Simulation summary

Calculations on rock-salt YN (space group Fm-3m) (-1% biaxial strain in the (111) plane) with WC yield an E(ε) − E(0) of 3.587 meV atom⁻¹ and a mean in-plane stress (negative in compression) of -3.973 GPa.
Calculations on Ba3ZnO4 (space group Amm2) with r2SCAN (remark: doubtful: two programs disagree under PBEsol) yield a harmonic average of the effective mass of holes over crystal directions of 2.018 m₀.
Calculations on trigonal HfZrCr4 (space group P-3m1) with OFR2 yield a D(E) averaged from about 0.4 eV below to about 0.4 eV above EF of 0.891 states/eV per atom.
Calculations on orthorhombic V2WSi6 (space group C222) with MACE-MPA-0 (machine-learned potential) yield a lowest q = 0 optical phonon frequency ν_opt (minus sign if imaginary) of 160.2 cm^-1.
Calculations on high tridymite (SiO2) (under +2.25% shear between [11-20] and [0001]) with mTASK yield a calculated bandgap of 9.1 eV. In the lab, unstrained SiO2 (quartz, P3121) shows a band gap of 9.0 eV (approximate).
Calculations on orthorhombic CaGdIrPt (space group Amm2) with HSE06 yield a total magnetic moment per atom of 1.8 μB per atom.
With r2SCAN, we obtain for orthorhombic BaPbNCl (space group Pmm2) a calculated bandgap of 0.0 eV.
With N12, we obtain for tetragonal NiBiNO (space group P4/nmm) (at a pressure of 6 GPa) a V/N of 12 Å³ per atom.
With HSE06, we obtain for orthorhombic KMn2Cl7 (space group Cmmm) (remark: not the ground state) a V/N of 29 Å³ per atom.
Calculations on monoclinic BiAs5S2Te7 (space group Cm) with HISS (remark: doubtful) yield a calculated minimum vertical band gap of 0.827 eV.
With PET-OMat-S (machine-learned potential), we obtain for hexagonal MnMoP2 (space group P63/mmc) a V/N of 14 Å³ per atom.
Calculations on rhombohedral Mn2Fe3Pt3 (space group R3m) (at a pressure of 9 GPa) with PBEsol (remark: doubtful: the cells may be in different spin or electronic states, so their differences needn't come from the stated change) yield a D(E) averaged from about 0.4 eV below to about 0.4 eV above EF of 1.127 states/eV per atom and a maximum local spin moment of 2.702 Bohr magnetons.
With r2SCAN, we obtain for trigonal Ta3MoN2 (space group P3m1) a formation enthalpy of -0.7 eV atom⁻¹.
With r2SCAN, we obtain for YNiSb (space group F-43m) (+1.6% biaxial strain in the (001) plane, other dimensions held) a calculated bandgap of 0.3 eV.
Calculations on TaPtSi (space group Cmcm) with MS-B86bl yield a D(E) averaged from about 0.2 eV below to about 0.2 eV above EF of 0.544 states/eV per atom and a ΔE (vs. Pnma phase) of 168.7 meV atom⁻¹.
With r2SCAN+rVV10, we obtain for 2H-WS2 a conduction-band effective mass of 0.53 m₀.